Relaxed structures from a DFT study of P on C's site at the C core of the 90° Shockley partial in SiC (F-43m)

They can include metastable forms and reference structures, such as a clean host or a free molecule. Learned potentials proposed many of the starting structures, and made any amorphous part.

The defect in the dipole's cell (C287PSi288, charge -1), relaxed in r2SCAN:
576
Lattice="15.0888 -15.1411 0.0158 16.9147 15.1411 -0.0209 0 0 12.3218" pbc="T T T"
C 8.443 -7.879 0.012
C 15.641 -5.368 0.003
C 20.923 -5.39 0.007
Si 22.703 -4.824 0.039
Si 6.605 -4.693 0.007
Si 17.423 -4.736 0.004
C 27.853 -2.922 0.006
C 6.529 -2.802 0.002
C 17.532 -2.846 0.001
Si 2.879 -2.194 0.007
Si 14.033 -2.202 0
Si 19.321 -2.224 0.001
C 2.619 -0.307 0.028
C 14.296 -0.318 0.001
Si 0.816 0.322 0
Si 6.055 0.361 0.013
C 16.282 2.212 -0.004
C 21.664 2.217 0.007
C 27.266 2.157 0.001
Si 18.076 2.849 -0.004
Si 12.83 2.892 -0.003
C 18.158 4.741 -0.002
C 23.55 4.688 0.024
C 12.871 4.76 0.002
Si 25.351 5.338 0.002
Si 14.635 5.374 -0.001
Si 19.948 5.369 0.002
C 9.343 7.236 -0.004
C 14.64 7.254 0.002
C 19.969 7.265 -0.001
Si 11.108 7.845 0.017
Si 16.404 7.888 -0.004
Si 21.759 7.895 0.003
C 11.085 9.71 0.045
C 16.367 9.776 -0.009
C 21.734 9.795 -0.009
Si 12.833 10.349 0.003
Si 18.131 10.412 -0.012
C 22.758 -2.944 0.054
Si 21.39 0.374 0.097
Si 10.918 0.492 0.135
Si 23.539 2.767 0.066
Si 24.527 -2.338 0.168
C 25.055 -0.501 0.584
Si 8.819 0.5 1.162
C 26.596 -0.499 1.31
C 9.412 -2.735 1.446
C 13.054 -12.936 1.542
Si 14.816 -12.293 1.546
C 14.738 -10.407 1.545
C 20.031 -10.369 1.528
Si 11.131 -9.801 1.548
Si 16.505 -9.771 1.544
C 11.129 -7.888 1.543
C 16.489 -7.887 1.543
C 21.776 -7.887 1.537
Si 12.929 -7.254 1.545
Si 18.258 -7.251 1.542
C 12.965 -5.356 1.545
C 18.288 -5.371 1.542
C 7.552 -5.295 1.544
Si 20.058 -4.757 1.547
Si 9.371 -4.661 1.505
Si 14.77 -4.731 1.544
C 20.143 -2.87 1.542
C 14.877 -2.842 1.546
Si 11.342 -2.155 1.522
Si 16.687 -2.207 1.541
C 22.163 -0.383 1.543
C 16.927 -0.318 1.529
Si 18.731 0.324 1.52
Si 30.187 0.313 1.511
C 3.262 2.228 1.53
C 13.652 2.217 1.538
C 18.955 2.212 1.533
C 8.452 2.315 1.463
Si 26.269 2.733 1.548
Si 15.429 2.848 1.538
Si 4.985 2.903 1.513
Si 10.205 2.94 1.522
C 15.5 4.737 1.539
C 20.843 4.74 1.549
C 26.244 4.668 1.534
C 10.224 4.79 1.536
Si 6.698 5.397 1.506
Si 11.995 5.374 1.541
Si 17.277 5.371 1.538
C 17.294 7.264 1.537
C 22.669 7.26 1.545
Si 13.753 7.868 1.544
Si 19.074 7.899 1.537
C 13.719 9.746 1.545
C 19.044 9.794 1.531
Si 15.468 10.393 1.532
Si 20.825 10.434 1.53
C 15.377 12.279 1.521
Si 17.115 12.931 1.52
C 16.896 14.822 1.517
Si 23.549 -7.308 1.554
Si 7.547 -7.227 1.554
C 23.548 -5.462 1.569
Si 25.295 -4.847 1.624
C 3.828 -2.81 1.551
Si 21.911 -2.279 1.566
Si 26.97 -2.334 1.55
Si 5.615 -2.143 1.564
C 5.34 -0.256 1.609
C 11.76 -0.302 1.587
Si 3.485 0.344 1.56
Si 13.505 0.324 1.557
Si 20.772 2.85 1.56
Si 22.655 5.342 1.566
C 11.993 7.239 1.553
C 25.266 -3 1.711
C 24.38 2.11 1.652
Si 23.923 0.238 1.865
C 9.096 -0.279 2.89
Si 8.606 -2.107 3.018
C 29.286 -0.337 3.005
Si 27.41 0.265 2.956
Si 7.582 2.943 3.012
C 7.582 4.798 3.04
C 15.717 -12.926 3.085
Si 17.467 -12.285 3.089
C 12.05 -10.423 3.084
C 17.396 -10.403 3.084
Si 13.834 -9.781 3.084
Si 19.15 -9.76 3.078
C 8.443 -7.882 3.092
C 13.822 -7.89 3.083
C 19.131 -7.888 3.08
Si 15.605 -7.256 3.083
Si 20.893 -7.275 3.078
Si 10.238 -7.229 3.08
C 15.643 -5.369 3.082
C 20.902 -5.416 3.084
C 10.258 -5.304 3.067
Si 22.667 -4.85 3.095
Si 12.082 -4.706 3.084
Si 17.426 -4.734 3.081
Si 6.657 -4.635 3.09
C 22.676 -3.021 3.093
C 27.853 -2.907 3.096
C 12.165 -2.809 3.093
C 17.532 -2.849 3.08
C 6.649 -2.668 3.088
Si 2.872 -2.196 3.085
Si 14.025 -2.195 3.089
Si 19.314 -2.221 3.082
C 2.629 -0.305 3.084
C 14.297 -0.314 3.11
C 19.539 -0.33 3.063
Si 0.83 0.324 3.068
Si 10.871 0.343 3.088
Si 16.097 0.321 3.089
Si 21.326 0.28 3.053
C 11.019 2.234 3.057
C 16.285 2.213 3.078
C 21.653 2.17 3.1
C 27.244 2.163 3.059
C 5.825 2.351 3.065
Si 12.795 2.849 3.073
Si 29.034 2.821 3.056
Si 18.079 2.85 3.076
C 12.852 4.732 3.08
C 18.16 4.745 3.077
C 23.547 4.688 3.123
Si 25.352 5.333 3.081
Si 9.347 5.391 3.073
Si 14.624 5.36 3.079
Si 19.952 5.378 3.085
C 9.343 7.244 3.084
C 14.634 7.243 3.081
C 19.977 7.28 3.078
Si 11.112 7.84 3.099
Si 16.4 7.883 3.077
Si 21.773 7.913 3.08
C 11.096 9.694 3.126
C 16.364 9.772 3.072
C 21.765 9.835 3.071
Si 12.832 10.353 3.089
Si 18.128 10.41 3.069
C 18.03 12.299 3.06
Si 14.471 12.915 3.051
Si 6.019 0.5 3.212
Si 23.527 2.767 3.183
Si 24.357 -2.351 3.263
C 23.854 -0.516 3.723
Si 8.112 0.507 4.247
C 22.315 -0.499 4.411
C 26.746 -0.383 4.537
C 8.441 2.318 4.546
C 13.039 -12.939 4.617
Si 14.81 -12.299 4.624
C 14.735 -10.411 4.625
C 20.031 -10.364 4.627
Si 11.149 -9.778 4.625
Si 16.504 -9.773 4.624
C 11.139 -7.875 4.619
C 16.487 -7.889 4.623
C 21.779 -7.881 4.619
Si 18.256 -7.253 4.621
Si 23.549 -7.289 4.636
Si 7.546 -7.227 4.633
Si 12.935 -7.248 4.621
C 12.97 -5.356 4.619
C 18.285 -5.375 4.622
C 23.547 -5.432 4.644
C 7.552 -5.299 4.629
Si 20.056 -4.764 4.622
Si 9.368 -4.664 4.619
Si 14.773 -4.731 4.622
C 20.135 -2.889 4.621
C 3.811 -2.828 4.619
C 14.884 -2.846 4.622
C 9.404 -2.737 4.616
Si 21.903 -2.327 4.614
Si 26.966 -2.276 4.624
Si 11.298 -2.157 4.649
Si 16.693 -2.204 4.62
Si 5.581 -2.144 4.625
C 16.935 -0.319 4.621
Si 3.424 0.336 4.643
Si 13.437 0.336 4.643
Si 18.728 0.321 4.606
Si 30.158 0.31 4.566
C 3.256 2.229 4.619
C 13.638 2.219 4.618
C 18.947 2.214 4.616
Si 15.423 2.845 4.615
Si 20.767 2.838 4.619
Si 26.338 2.811 4.63
Si 4.981 2.909 4.617
Si 10.2 2.894 4.596
C 15.497 4.736 4.619
C 20.839 4.736 4.623
C 26.279 4.713 4.617
C 10.22 4.761 4.607
Si 6.7 5.398 4.591
Si 11.99 5.362 4.623
Si 17.276 5.371 4.616
Si 22.646 5.351 4.642
C 11.993 7.23 4.634
C 17.292 7.262 4.616
C 22.666 7.267 4.625
Si 13.753 7.862 4.623
Si 19.07 7.897 4.616
C 13.722 9.739 4.622
C 19.039 9.789 4.609
Si 15.467 10.395 4.611
Si 20.819 10.427 4.609
C 15.374 12.286 4.596
Si 17.115 12.933 4.597
C 16.893 14.825 4.58
Si 25.304 -4.833 4.678
C 25.283 -2.98 4.73
C 5.167 -0.282 4.678
C 11.576 -0.272 4.691
C 24.556 2.143 4.732
Si 25.001 0.261 4.933
C 7.828 -0.284 5.957
Si 21.509 0.273 6.026
C 10.272 -5.329 6.147
Si 19.329 -2.216 6.149
Si 8.326 -2.138 6.09
C 19.632 -0.332 6.099
C 29.366 -0.34 6.121
Si 16.083 0.324 6.146
Si 27.574 0.263 6.073
C 21.686 2.174 6.13
C 5.876 2.256 6.141
Si 29.045 2.832 6.149
Si 7.592 2.93 6.099
C 7.581 4.787 6.125
Si 9.349 5.379 6.145
Si 18.131 10.413 6.15
C 18.034 12.302 6.142
Si 14.477 12.906 6.137
C 15.71 -12.927 6.166
Si 17.46 -12.284 6.169
C 12.054 -10.416 6.166
C 17.395 -10.398 6.165
Si 13.836 -9.777 6.166
Si 19.148 -9.742 6.159
C 8.444 -7.878 6.173
C 13.822 -7.885 6.164
C 19.136 -7.87 6.161
Si 15.606 -7.253 6.164
Si 20.905 -7.255 6.16
Si 10.242 -7.239 6.16
C 15.643 -5.367 6.164
C 20.927 -5.381 6.165
Si 22.699 -4.79 6.179
Si 6.605 -4.692 6.168
Si 12.092 -4.716 6.159
Si 17.428 -4.732 6.162
C 22.756 -2.901 6.184
C 27.853 -2.921 6.159
C 6.529 -2.801 6.163
C 12.195 -2.828 6.158
C 17.536 -2.845 6.161
Si 2.879 -2.193 6.168
Si 14.032 -2.202 6.161
C 2.619 -0.307 6.189
C 14.29 -0.318 6.16
Si 0.816 0.323 6.16
Si 6.055 0.361 6.174
C 16.278 2.213 6.156
C 27.268 2.157 6.159
C 11.075 2.34 6.152
Si 23.538 2.772 6.209
Si 12.829 2.892 6.159
Si 18.074 2.851 6.15
C 18.156 4.744 6.157
C 23.55 4.693 6.182
C 12.871 4.76 6.164
Si 25.352 5.338 6.16
Si 14.634 5.374 6.161
Si 19.946 5.375 6.156
C 9.344 7.234 6.154
C 14.64 7.254 6.163
C 19.967 7.269 6.157
Si 11.11 7.842 6.174
Si 16.404 7.889 6.157
Si 21.758 7.897 6.162
C 11.089 9.705 6.199
C 16.367 9.777 6.153
C 21.734 9.797 6.152
Si 12.833 10.349 6.16
Si 24.527 -2.329 6.316
Si 10.918 0.492 6.297
C 25.072 -0.506 6.73
Si 8.819 0.5 7.324
C 26.599 -0.5 7.468
C 9.412 -2.735 7.607
C 22.187 -0.367 7.619
Si 18.725 0.32 7.636
C 8.452 2.315 7.624
C 13.053 -12.936 7.702
Si 14.816 -12.294 7.707
C 14.738 -10.407 7.706
C 20.032 -10.368 7.688
Si 11.132 -9.8 7.707
Si 16.506 -9.77 7.705
C 11.13 -7.887 7.704
C 16.49 -7.886 7.703
C 21.777 -7.885 7.695
Si 12.929 -7.253 7.705
Si 23.549 -7.305 7.705
Si 7.547 -7.226 7.715
Si 18.259 -7.249 7.702
C 23.549 -5.458 7.71
C 12.965 -5.356 7.705
C 18.291 -5.369 7.702
C 7.552 -5.295 7.704
Si 20.062 -4.753 7.703
Si 9.371 -4.661 7.666
Si 14.77 -4.731 7.703
C 20.151 -2.866 7.699
C 3.828 -2.81 7.712
C 14.877 -2.842 7.706
Si 21.921 -2.269 7.707
Si 26.976 -2.335 7.704
Si 11.341 -2.155 7.684
Si 16.687 -2.207 7.697
Si 5.615 -2.143 7.726
C 11.76 -0.302 7.749
C 16.921 -0.319 7.679
Si 3.485 0.344 7.721
Si 13.504 0.324 7.719
Si 30.182 0.313 7.665
C 3.262 2.229 7.69
C 13.652 2.217 7.7
C 18.957 2.211 7.683
Si 26.273 2.736 7.704
Si 15.429 2.849 7.699
Si 4.985 2.903 7.674
Si 10.205 2.94 7.684
Si 20.777 2.851 7.667
C 15.5 4.738 7.701
C 20.844 4.741 7.691
C 26.246 4.669 7.694
C 10.224 4.79 7.697
Si 22.655 5.345 7.719
Si 6.698 5.398 7.665
Si 11.995 5.374 7.703
Si 17.277 5.371 7.698
C 11.993 7.239 7.714
C 17.294 7.264 7.698
C 22.669 7.262 7.705
Si 13.752 7.869 7.704
Si 19.074 7.899 7.697
C 13.718 9.747 7.705
C 19.043 9.794 7.693
Si 15.467 10.394 7.693
Si 20.825 10.434 7.692
C 15.375 12.28 7.679
Si 17.114 12.932 7.68
C 16.893 14.822 7.674
Si 25.3 -4.855 7.772
C 5.339 -0.256 7.77
C 24.383 2.12 7.799
C 25.278 -3.013 7.851
Si 23.952 0.256 7.962
Si 21.223 0.385 9.002
C 9.096 -0.279 9.052
Si 27.421 0.264 9.117
C 15.716 -12.927 9.246
Si 17.466 -12.286 9.25
C 12.049 -10.424 9.245
C 17.395 -10.404 9.244
Si 13.834 -9.782 9.245
Si 19.149 -9.761 9.239
C 13.821 -7.89 9.243
C 19.13 -7.89 9.241
Si 15.604 -7.257 9.243
Si 20.894 -7.279 9.237
Si 10.239 -7.228 9.241
C 15.642 -5.37 9.242
C 20.903 -5.419 9.244
C 10.259 -5.304 9.228
Si 22.676 -4.87 9.241
Si 12.082 -4.706 9.244
Si 17.424 -4.736 9.239
C 22.698 -3.036 9.236
C 17.531 -2.85 9.238
C 6.648 -2.668 9.249
Si 2.872 -2.196 9.245
Si 14.026 -2.195 9.249
Si 19.313 -2.225 9.229
Si 8.606 -2.106 9.179
C 2.627 -0.306 9.244
C 19.512 -0.329 9.199
C 29.291 -0.338 9.164
Si 0.827 0.324 9.227
Si 10.872 0.344 9.25
Si 16.101 0.32 9.245
C 11.019 2.235 9.219
C 16.289 2.212 9.236
C 21.639 2.217 9.23
C 27.241 2.162 9.219
C 5.824 2.351 9.226
Si 12.796 2.849 9.235
Si 18.083 2.848 9.229
Si 29.034 2.821 9.216
Si 7.582 2.944 9.172
C 12.852 4.733 9.242
C 18.163 4.742 9.236
C 7.582 4.799 9.2
Si 25.353 5.336 9.24
Si 9.346 5.392 9.232
Si 14.624 5.36 9.24
Si 19.956 5.373 9.239
C 9.341 7.247 9.24
C 14.633 7.244 9.243
C 19.979 7.276 9.237
Si 16.4 7.883 9.238
Si 21.774 7.912 9.241
C 16.363 9.772 9.233
C 21.765 9.834 9.232
Si 12.832 10.353 9.25
Si 18.128 10.41 9.23
C 18.029 12.299 9.221
Si 14.472 12.915 9.211
C 8.444 -7.881 9.252
Si 6.657 -4.635 9.251
C 27.854 -2.906 9.256
C 12.166 -2.81 9.254
C 14.3 -0.314 9.271
Si 23.53 2.778 9.328
C 23.548 4.692 9.281
Si 11.111 7.84 9.26
C 11.094 9.695 9.285
Si 24.4 -2.386 9.393
Si 6.019 0.5 9.372
C 24.072 -0.517 9.749
Si 8.111 0.507 10.408
P 22.425 -0.435 10.58
C 26.797 -0.383 10.718
Si 30.161 0.309 10.728
C 8.441 2.319 10.707
C 16.894 14.824 10.741
C 13.038 -12.941 10.779
Si 14.809 -12.3 10.785
C 14.733 -10.413 10.786
C 20.03 -10.365 10.788
Si 11.149 -9.779 10.786
Si 16.502 -9.776 10.785
C 11.139 -7.875 10.78
C 16.483 -7.893 10.784
C 21.778 -7.884 10.78
Si 18.25 -7.262 10.782
Si 23.549 -7.293 10.797
Si 7.546 -7.227 10.794
Si 12.934 -7.249 10.782
C 12.97 -5.357 10.78
C 18.274 -5.387 10.783
C 23.547 -5.436 10.806
C 7.552 -5.299 10.79
Si 20.04 -4.794 10.783
Si 25.306 -4.836 10.843
Si 9.368 -4.664 10.78
Si 14.772 -4.732 10.783
C 20.103 -2.918 10.782
C 3.81 -2.828 10.78
C 14.886 -2.846 10.783
C 9.405 -2.737 10.777
Si 21.882 -2.524 10.798
Si 26.977 -2.277 10.792
Si 11.3 -2.157 10.81
Si 16.694 -2.205 10.779
Si 5.58 -2.144 10.785
C 5.166 -0.282 10.839
C 16.94 -0.319 10.781
Si 3.423 0.336 10.803
Si 13.442 0.335 10.805
Si 18.727 0.327 10.761
C 3.255 2.229 10.779
C 13.641 2.219 10.779
C 18.948 2.213 10.776
Si 15.427 2.844 10.776
Si 20.758 2.846 10.781
Si 26.339 2.814 10.791
Si 4.981 2.908 10.778
Si 10.2 2.896 10.757
C 15.499 4.735 10.779
C 20.841 4.737 10.785
C 26.277 4.713 10.778
C 10.219 4.763 10.767
Si 22.647 5.349 10.804
Si 6.7 5.396 10.752
Si 11.989 5.364 10.784
Si 17.279 5.368 10.777
C 11.991 7.232 10.796
C 17.293 7.26 10.777
C 22.667 7.265 10.786
Si 13.752 7.863 10.784
Si 19.072 7.893 10.777
C 13.72 9.739 10.784
C 19.04 9.786 10.77
Si 15.466 10.395 10.772
Si 20.819 10.425 10.77
C 15.374 12.286 10.759
Si 17.115 12.933 10.758
C 25.286 -2.978 10.895
C 11.579 -0.272 10.853
C 24.548 2.135 10.891
Si 25.076 0.271 11.097
C 7.828 -0.284 12.118
C 15.709 -12.928 12.327
Si 17.459 -12.285 12.33
C 12.053 -10.416 12.328
C 17.394 -10.4 12.326
Si 13.836 -9.777 12.328
Si 19.147 -9.745 12.321
C 13.821 -7.886 12.325
C 19.134 -7.874 12.322
Si 15.605 -7.255 12.325
Si 20.902 -7.264 12.323
Si 10.242 -7.239 12.321
C 10.273 -5.33 12.308
Si 12.092 -4.717 12.32
C 12.197 -2.828 12.319
Si 8.326 -2.138 12.251
C 19.61 -0.329 12.276
C 29.381 -0.341 12.291
Si 16.091 0.323 12.31
Si 27.597 0.264 12.252
C 5.876 2.256 12.302
C 11.075 2.34 12.312
Si 29.045 2.833 12.311
Si 7.592 2.93 12.26
C 7.581 4.787 12.286
Si 9.348 5.38 12.307
C 18.034 12.301 12.303
Si 14.479 12.905 12.303
